First-principles data

InGaAl3P5 (Cm)
functional: r2SCAN+rVV10
calculated largest energy gap near the Fermi level: 1.402 eV
calculated E_gap (HOMO-LUMO): 1.402 eV

Ga₅NP₂As₂ (#44), neutral Ga-site vacancy (next to 1 As and 3 P), 30-atom supercell, referenced to the pure elements
functional: DFT (LDA)
remark: doubtful: it includes the strain energy of another functional's geometry
defect formation energy: 3.24 eV

Sc₂FePt (#123), (110)-oriented surface, 9.0 Å thick film
functional: DFT-HSE06
calculated band gap: 0.00 eV

Sc₅PSe₄ (#87)
functional: PET-OMAD-S (machine-learned potential)
elastic constant C44: 29.17 GPa
VRH Poisson's ratio: 0.272
speed of sound (longitudinal, polycrystalline): 5.568 km/s
speed of sound (shear waves, polycrystal): 3.117 km/s
Debye temperature from elastic wave velocities: 384.7 K

YCu2Ga2 (P4/nmm), (100) surface, 4.0 Å film
functional: DFT-r2SCAN
average DOS within approximately ±0.2 eV of the Fermi level: 0.694 states/eV per atom

In₅Ga₃As₈ (#6), neutral In-site vacancy (site 4 of 5), 32-atom supercell, referenced to the pure elements
functional: MACE-MPA-0 (machine-learned potential)
defect formation energy: 2.10 eV

Ba₃O₂ (#109), (110)-oriented surface, 5.5 Å thick film
functional: optB88-vdW
work function: 0.98 eV

In₃Te₄ (#166), Al substitutional on In (site 1 of 2), substitution level 1/12
functional: PET-OMAD-S (machine-learned potential)
remark: doubtful: it includes the strain energy of another functional's geometry
substitutional energy: -0.05 eV

Ti₃Hf₂C₂N₃ (#44), neutral N-site vacancy (site 2 of 3), cell size N_atoms = 50
functional: DFT-PBEsol
average DOS within approximately ±0.4 eV of the Fermi level: 0.329 states/eV per atom

Ba₂ZnAl (#160), In substitutional on Al, substitution level 1/7
functional: vdW-DF2
average DOS within approximately ±0.4 eV of the Fermi level: 1.174 states/eV per atom

YScO₄ (#8), (010)-oriented surface, 7.1 Å thick film
functional: MACE-MPA-0 (machine-learned potential)
surface energy per unit area: 1.08 J/m^2

WMoSSe₂Te (#156), neutral S-on-W antisite defect (next to 6 Se), cell size N_atoms = 48
functional: r2SCAN+D3(BJ)
average outward movement of the atoms coordinating the defect site: 0.087 angstrom
largest displacement of a host atom: 0.207 angstrom

TiPdIn (#189)
functional: DFT-r2SCAN
formation enthalpy: -0.48 eV per atom

FeCo₃Ga₂ (#123), (101)-oriented surface, 5.4 Å thick film
functional: PBEsol+DMFT
highest long-lived on-site d-electron moment in the paramagnetic (PM) phase: 2.519 Bohr magnetons
largest instantaneous d-shell magnetic moment: 2.751 Bohr magnetons

Ir2AuZn4 (Cmmm), neutral Zn vacancy (11-fold site), 28-atom cell, from the pure elements
functional: DFT (LDA)
remark: doubtful: it includes the strain energy of another functional's geometry
defect formation energy: 3.14 eV

Ag₅Zn₂Ga₄ (#2), neutral Ag-site vacancy (site 3 of 3), cell size N_atoms = 33
functional: DFT-r2SCAN
average outward movement of the atoms coordinating the defect site: -0.055 angstrom
largest displacement of a host atom: 0.207 angstrom